When the Ta(110) slab with a single Hf-for-Ta substitution at 2.2 Å depth is calculated with r2SCAN+rVV10 on rescaled rev-vdW-DF2 geometries (remark: the same calculation in rev-vdW-DF2 missed its lab check on pure metals), the energy to replace one tantalum atom with hafnium using the elemental solids as reservoirs is 0.40 eV and the ΔE_seg (this site minus the equivalent site at 4.6 Å depth) is 0.00 eV.
We ran PBE0-D3(BJ) on r2SCAN+rVV10 geometries on the reaction Si-C + H2O → Si-OH + H-C of one molecule with one Si-C bond in amorphous SiBCN (hydrogen content 8 at.%, cell composition Si28B24N54C8H10) (one bond chosen as representative, 1.81 Å long, coordination 2 N + 2 C at the attacked Si and 2 B + 2 Si at the leaving C, angles to the bond at that C 81°, 104°, 132°) (remark: the glass is a bond-switching model; this glass's gap and easiest reactions may be those of defects) and found that its computed Γ-point band gap of the cell before the molecule is introduced is 4.30 eV and its computed Γ-point band gap of the supercell in the pre-reaction complex is 4.28 eV.
When a vacancy of Si in 3C-SiC in F-43m (net spin 2 μB at charge 0 and 3 μB at charge -1, in a metastable form at charge 0) is calculated with r2SCAN + one-dimensional multiphonon theory with HSE06 coupling (remark: may be a broken-symmetry spin state; other routes probably dominate; such values missed their lab check badly, and real capture can be far faster), the direct MPE hole capture cross section at 300 K (initial charge -1) is 1.1e-17 cm².
We ran scalar-relativistic r2SCAN on an isolated pair of neutral Ne and Te atoms (lowest electronic state found, the interaction energy over the bare nuclei's repulsion) (remark: not checked against measurements) and found that its Coulomb screening factor for atoms 1.1 Å apart is 0.00816, its Coulomb screening factor for atoms 1.2 Å apart is 0.00562, its Coulomb screening factor for atoms 1.3 Å apart is 0.00391, its Coulomb screening factor for atoms 1.4 Å apart is 0.00276, its Coulomb screening factor for atoms 1.5 Å apart is 0.00198 and its Coulomb screening factor for atoms 1.6 Å apart is 0.00146.
We ran r2SCAN with HSE06 band edges on the Na interstitial in CuAu-ordered GaAlAs2 in P-4m2 (ordered structure, atoms exchanged with the bulk elements) (remark: a lower state may be missing; not checked against measurements) and found that its E_form (EF at midgap) is 0.73 eV and its most stable charge state with the Fermi level at midgap is 1 e.
We ran DFT-r2SCAN on a vacancy of Rh in Rh in Fm-3m (remark: the same calculation in PBEsol missed its lab check) and found that its triply degenerate eigenvalue of the elastic dipole tensor (> 0 for dilatation of the crystal) is -8.6 eV.
When polar orthorhombic (Pca21) ZrO2 with La on 6.25% of the cation sites and Ta on 6.25% of the cation sites ((001) film at -2% biaxial strain, one quasi-random Zr28La2Ta2O64 cell) is calculated with DFT (LDA) (remark: not checked against measurements), the mean static relative permittivity at constant strain is 25.8, the out-of-plane static relative permittivity of the film, strain-clamped is 29.2, the direction-averaged optical permittivity is 5.54, the ε11^S (static, a = long axis) is 21.2, the b-axis static k value at fixed strain is 27.2 and the static k value along the polar c axis at fixed strain is 29.2.
When a pair made of a F atom occupying an O lattice site and a Mg vacancy in MgO in Fm-3m (charge -1, atom: O with 5 Mg at 1.98 to 2.05 Å, 2.2 Å from the defect) is calculated with DFT-r2SCAN, the QTAIM atomic charge of O in the ground state is -1.64 e and the Δq_Bader(O) relative to the pristine bulk is 0.03 e.
When SiI3OCH(CH2N(CH3)2)(CH3)* on NiSi2(111) (Si-terminated) is calculated with optB88-vdW//rev-vdW-DF2 (remark: the same calculation in rev-vdW-DF2 missed its lab check on binding energies), the Gibbs free energy change on adsorption (harmonic) at 200 °C and 10 Pa is 0.09 eV, the Gibbs free energy change on adsorption (harmonic) at 300 °C and 10 Pa is 0.41 eV and the Gibbs free energy change on adsorption (harmonic) at 400 °C and 10 Pa is 0.73 eV.
When ZrGa2 in Cmmm (r2SCAN cell and atomic positions, with b > c > a) is calculated with LAK + Boltzmann transport with a constant mean free path (remark: the same calculation in r2SCAN missed its lab check; a component's sign depends on the scattering that is assumed), the ordinary RH at 295 K (H ∥ a, low-field limit, negative if electron-like) is 1.95 ×10⁻¹⁰ m³/C, the 295 K ordinary Hall coeff. (low field, B along b, − for electrons, + for holes) is 6.99 ×10⁻¹⁰ m³/C, the RH (ordinary, B → 0, B ∥ c, T = 295 K, negative if electron-like) is 3.85 ×10⁻¹⁰ m³/C and the directionally averaged low-field Hall coefficient R0 at T = 295 K is 4.26 ×10⁻¹⁰ m³/C.
We ran PBE0-D3(BJ)//ωB97X-D3(BJ) on gaseous RuBr2(CO) (name: dibromo(carbonyl)ruthenium) (remark: not checked against measurements; a ground state's spin is unsure) and found that its first adiabatic ionization energy is 8.90 eV.
We ran TASK on r2SCAN geometries on R3m-structured InGaZnO4 with 7.7×10²⁰ Hf atoms per cubic centimeter in place of 6.25% of its Ga atoms (layered Ga/Zn ordering, periodically repeated neutral impurities, r2SCAN lattice of the pure host crystal, spin-orbit coupling not included) (remark: not checked against measurements) and found that its Fermi level position with respect to the conduction band edge (EF − Ec) is 0.903 eV.